{"formula": "low-density a-InGaZnO4 (ρ = 5.24 g/cm³)", "case": "O atom (bonded to 3 In and 1 Zn; to 2 In and 2 Zn without the defect; 2.54 Å from the defect) at an O vacancy holding one H (charge -1; as H on metal; the missing O was bonded to 2 In and 1 Zn; nearest metals In at 1.6 Å, In at 1.8 Å, Zn at 2.2 Å, Zn at 2.6 Å and In at 3.4 Å)", "xc": "HSE06 on r²SCAN geometries", "remark": "such values missed their lab check; a learned potential made the glass; metals trap two of the electrons, and in HSE06 such forms are almost never as stable as charge +1", "electric quadrupole coupling constant C_Q of the O-17 nucleus [MHz]": 1.91}